Simulation summary

crystal	symmetry	method	formation energy [eV/atom]
Pd2Pt2Cu3	C2/m, No. 12	DFT-r2SCAN	-0.11
Pt2GaSi	Pmmn	DFT-r2SCAN	-0.69